DFT results

Crystal & Space group & Case & Method & Result & expt. \\
\hline
A15 V3Ge & Pm-3n & element: Ge, hole: whole & r2SCAN, with a whole hole & Ge K-edge XANES first-peak cross section (full core hole) 0.0288 Mb & - \\
ZnBe3Se4 & P-43m & - & r2SCAN+rVV10 & theoretical density 4.61 g/cm^3; energy relative to competing phases 24 meV atom⁻¹; cohesive energy per atom 3.91 eV/atom & - \\
ZnTeO4 & P2/c & - & r²SCAN & formation enthalpy -1.25 eV/atom & - \\
I-Cu2WSe4 & - & - & Boltzmann equation in r2SCAN+rVV10 & r2SCAN BTE coherent share of κ_lat at 300 K 1.00 %; lattice thermal conductivity anisotropy ratio κ_max/κ_min at 300 K (BTE, r2SCAN) 4.70; lowest principal lattice thermal conductivity at 300 K from the phonon Boltzmann equation with r2SCAN force constants 1.33 W/m·K; mean ratio of phonon line width to phonon frequency at 300 K (DFT-BTE, r2SCAN) 1.10 %; average lattice thermal conductivity at 300 K from the Boltzmann transport equation with r2SCAN 4.60 W/m·K & - \\
HgTe & F-43m & - & Boltzmann equation in r2SCAN & mean ratio of phonon line width to phonon frequency at 300 K (DFT-BTE, r2SCAN) 8.30 % & - \\
warwickite MgScO(BO3) & - & - & r2SCAN, of the electrons alone, at long wavelengths & Δn 0.033; index of refraction 1.812 & - \\
In2Ti2O7 & C2/m & - & HSE06 & calculated minimum direct band gap 4.86 eV; calculated energy gap including spin-orbit interaction 4.86 eV & - \\
CuMg2InS4 & I-42m & - & HSEsol & calculated band gap 2.45 eV & - \\
Sr4Nb5O15 & C2/m & - & r2SCAN+rVV10 & mean atomic volume 13.3 Å³ per atom & - \\
MoTeSe & P-3m1 & - & HSE06 & calculated band gap 0.94 eV & - \\
AgCuAl2S4 & I-4 & temperature: 600, bands: hse06, carriers: holes, doping: 19 & AMSET without the carriers' screening of phonons (r2SCAN's bands fitted to HSE06's, with spin-orbit coupling) & p-type carrier mobility at 600 K computed with AMSET 2 cm2/V·s; AMSET-calculated p-type mobility at 600 K along the axis with the second-highest mobility 2 cm2/V·s; polar optical phonon (POP) fraction of intrinsic hole scattering at 600 K 96 %; Fröhlich scattering rate for holes in the pristine material at 600 K 254.3 per ps; hole drift mobility μ computed using AMSET at a carrier density of 10¹⁹ cm⁻³ and 600 K 2 cm2/V·s; electrical conductivity σ computed with AMSET for 10¹⁹ cm⁻³ hole doping at 600 K 3 S/cm & - \\
La2Zn2O5 & Pnma & - & HSE06 & calculated minimum direct band gap 3.54 eV; calculated energy gap including spin-orbit interaction 3.54 eV; theoretical density 6.46 g/cm^3; energy relative to competing phases 74 meV atom⁻¹ & - \\
Sb2TeCl(0001) slab & R-3m & - & r2SCAN+rVV10 & surface formation energy 0.14 J/m^2 & - \\
Fe6CoGe & R-3m & - & r²SCAN & maximum magnetic moment on an individual atom 2.93 Bohr magnetons; magnetization 2.18 T; magnitude of the spin polarisation P at the Fermi energy 37 %; energy of the lowest non-ferromagnetic order relative to the ferromagnetic state 47 meV per magnetic atom & - \\
Cu2B2Se3S & C2 & - & a fit to the RPA's screening (on r2SCAN's bands) & inverse screening length μ 1.34 Å⁻¹ & - \\
YCd4 & Imma & - & r2SCAN+rVV10 & bulk modulus B_0 64 GPa & - \\
Sc5SbTe4(310) slab & I4/m & - & r²SCAN & surface formation energy 0.45 J/m^2 & - \\
Li6BaPt6 & Immm & - & r²SCAN & mean atomic volume 16.6 Å³ per atom & - \\
Ca3MnO4 & C2/m & - & r²SCAN & net magnetization 0.00 μ_B/atom & - \\
ilmenite-type ZnGeO3 & R-3 & - & an independent-particle absorption spectrum (r2SCAN, shifted to HSE06's gap) & calculated offset of the absorption edge above E_g 0.35 eV; Δn(589 nm) 0.020; n(589 nm) 1.94 & - \\
KAsO3 & P212121 & - & r²SCAN & formation enthalpy -1.66 eV/atom & - \\
Pd5B3(001) slab & I4/mcm & - & r²SCAN & surface formation energy 0.96 J/m^2 & - \\
Al2GeS & Pna21 & - & r²SCAN & mean atomic volume 21.9 Å³ per atom & - \\
PaTaO5 & C2/c & - & DD-r2SCANH with spin-orbit coupling & calculated band gap 4.98 eV & - \\
GdRhTe & F-43m & - & Boltzmann equation in r2SCAN & r2SCAN BTE coherent share of κ_lat at 300 K 1.68 %; mean ratio of phonon line width to phonon frequency at 300 K (DFT-BTE, r2SCAN) 1.04 % & - \\
chalcopyrite MgSnAs2 & - & - & r2SCAN+rVV10 with independent particles and HSE06's gap, where absorption reaches 1 per μm & photon energy at which the absorption coefficient reaches 1 μm⁻¹ 1.41 eV & - \\
HgSn3SbP & P21/m & - & r2SCAN+rVV10 & modulus of rigidity 15 GPa; modulus of elasticity 39 GPa & - \\
Ti2Pt3 & Cmcm & - & r²SCAN & formation enthalpy -1.00 eV/atom & - \\
CdAs2 & I4122 & carriers: holes & PBEsol, with HSE06's band energies & p-type weighted mobility μ_p(m_d*/m_0)^(3/2) 54 cm2/V·s; hole transport lifetime τ_tr 32 fs; absolute value of the Seebeck coefficient S at p = 10¹⁸ cm⁻³ (p-type, same model) 460 μV/K; valence-band DOS mass m*_DOS based on HSE06 band energies 0.70 m_e & - \\
Y6Ir2O & C2/m & - & r²SCAN & modulus of rigidity 29 GPa; modulus of elasticity 75 GPa & - \\
BeTe & F-43m & - & HSE06 & 300 K lattice thermal conductivity (LTC) along a from the Peierls–Boltzmann equation using HSE06 87.15 W/m·K; lattice thermal conductivity along the b axis at 300 K from the Boltzmann transport equation with HSE06 87.15 W/m·K; phonon thermal conductivity along c at 300 K from Boltzmann transport calculations with the HSE06 hybrid functional 87.15 W/m·K; κ-weighted median phonon MFP (HSE06, BTE, 300 K) 186.2 nm; directionally averaged lattice thermal conductivity κ_L of the isotopically pure crystal at 300 K from the HSE06 phonon BTE 189.26 W/m·K; Γ_4ph/Γ_total of heat-carrying modes (300 K, BTE, HSE06) 10.0 % & - \\
MnAlF5 & Cmcm & - & HSE06 & maximum magnetic moment on an individual atom 4.19 Bohr magnetons; magnetization 0.00 T; energy of the lowest non-ferromagnetic order relative to the ferromagnetic state -2 meV per magnetic atom & MnAlF5 (phase not stated): ordered moment 4.05 μB (for Mn, 1.2 K) \\